Computed values

Ti4PdPt3Sn3Si in R3m / rSCAN / electron effective mass m*: 1.40 m0
ZnHfO2F2 in Cm / DFT-PBEsol / electron effective mass m*: 0.49 m0
orthorhombic Sc2InGaAl2N6 in Amm2, orthorhombic / DFT (LDA) / electron effective mass m*: 0.28 m0
rhombohedral ordered Ga0.4Al0.6As0.8Sb0.2 in R3m, rhombohedral / DFT (r2SCAN) / electron effective mass m*: 0.08 m0
monoclinic ordered Ba0.75Sr0.25SiN2 in Cm, monoclinic / DFT-PBEsol / electron effective mass m*: 1.00 m0
monoclinic ordered Sn0.5Ge0.5S in P2_1/m, monoclinic / rev-vdW-DF2 (remark: doubtful) / electron effective mass m*: 0.24 m0
cubic cesium rubidium zirconium chloride (CsRbZrCl6) in F-43m, cubic / SCAN (remark: doubtful) / electron effective mass m*: 2.23 m0
BN in P-6m2, sheet, 1 layer / DFT (LDA) / electron effective mass m*: 0.92 m0
tetragonal barium lead titanium oxide (BaPbTi2O6) in I4mm, tetragonal / DFT (LDA) (remark: doubtful) / electron effective mass m*: 0.62 m0
monoclinic W3S3TeSe2 in Cm, monoclinic / rev-vdW-DF2 / electron effective mass m*: 0.60 m0
Zr2SSe3 in Cm, sheet, 3 layers / r2SCAN+D3(BJ) (remark: doubtful) / electron effective mass m*: 0.44 m0
tetragonal Na2K2H3Cl in I4/mmm, tetragonal / DFT-PBEsol / electron effective mass m*: 0.56 m0
orthorhombic ordered Ga0.5Al0.5P0.5Sb0.5 in P222_1, orthorhombic / optB86b-vdW / electron effective mass m*: 0.09 m0
orthorhombic In3P2As in Imm2, orthorhombic / DFT (LDA) (remark: doubtful: the gap is so narrow that the bands may be inverted) / electron effective mass m*: 0.02 m0
monoclinic Hf2ZrS2Se4 in Cm, monoclinic, 2D sheet, 2 layers / PBE+D3(BJ) (remark: doubtful) / electron effective mass m*: 0.34 m0
γ-NaAlO2 / DFT-PBE / electron effective mass m*: 0.43 m0